Formula & Space group & Theory & g(E$_F$) [per eV per atom] \\
\hline
Ag3Zn2Al & P4/mmm & r2SCAN & 0.20 \\
CuAu5 & P4/mmm & r2SCAN & 0.28 \\
TlAcMn2O6 & Imm2 & r2SCAN+U & 0.18 \\
Sc2ZrRh3Si3 & Amm2 & r2SCAN & 0.48 \\
Pd2Ag2Au7 & Immm & r2SCAN & 0.31 \\
Ba$_4$SbAs$_2$ & I$\bar{4}$2d, No. 122 & r2SCAN+rVV10 & 1.14 \\
Sc$_4$CuAu$_2$Zn & R$\bar{3}$m, No. 166 & r2SCAN & 0.60 \\
MnRu$_4$Al$_3$ & P4/mmm, No. 123 & r2SCAN & 0.54 \\
Fe$_4$Rh$_3$ & I4/mmm, No. 139 & r2SCAN & 0.55 \\
Hf$_2$Nb$_3$P$_2$ & C2/m, No. 12 & r2SCAN & 0.45 \\
Mg$_2$Ag$_8$Sn & C2/m, No. 12 & r2SCAN & 0.26 \\
RhPt2Ge4 & R-3m & r2SCAN & 0.34 \\